First-principles data

Co₂Ni₂PdAs in Cmcm, #63, double counting: fixed, bands: r2scan, kelvin: 600 by r2SCAN+DMFT at 600 K with a fixed double counting, paramagnetic => DMFT bandgap Eg in the PM phase 0.0 eV, largest long-lived local moment along one axis in paramagnetic DMFT 0.83 Bohr magnetons, largest instantaneous local magnetic moment along one axis from DMFT 1.63 Bohr magnetons
Ca₃Zr₄As₃ in P2₁/m, #11 by DFT (r2SCAN) => ρ 4.76 g/cm³, E_compound − E_competing phases 374 meV per atom, cohesive energy per atom 4.42 eV/atom, electronic DOS g(EF) 0.30 per eV per atom